Within r2SCAN, an O atom (neighbours Ga at 1.89 Å (which has 5 O), Ga at 1.90 Å (4 O), Ga at 1.93 Å (4 O); 3.84 Å from the defect) at an O vacancy (charge +2; the missing O was bonded to 3 Ga; nearest metals Ga at 1.7 Å, Ga at 2.0 Å, Ga at 2.0 Å, Ga at 3.0 Å and Ga at 3.5 Å) in Ga2O3 in the amorphous state (remark: not checked against measurements; a learned potential made the glass; includes a lasting rearrangement of the glass; without the cell's charged background, about 0.2 eV higher per unit of positive charge; with the core hole its sign may differ) is found to have a ΔEB(O 1s, initial state) with respect to the pristine-film O average of 0.67 eV and an initial-state ΔBE(O 1s) vs. the same atom without the defect of 0.86 eV.